r2SCAN run on Ta4AuHgC2 [P-6m2], fixed Hf4AuHgC2 cell finished: electronic DOS in a window of about ±0.2 eV centered on the Fermi energy = 0.365 states/eV per atom
rev-vdW-DF2 run on RuI3 [P63/mcm], +4.5% shear strain between [0001] and [1-100] finished: electronic DOS in a window of about ±0.2 eV centered on the Fermi energy = 0.955 states/eV per atom, energy relative to the unstrained structure = 1.142 meV/atom, shear stress τ = 0.275 GPa
LDA run on VRuCoPd [Pmmm] finished: electronic DOS in a window of about ±0.2 eV centered on the Fermi energy = 0.875 states/eV per atom, average electron speed at the Fermi level = 3.239 10⁵ m/s
LAK run on Ba2LuWO6 [P4/mmm] finished: electronic DOS in a window of about ±0.2 eV centered on the Fermi energy = 0.197 states/eV per atom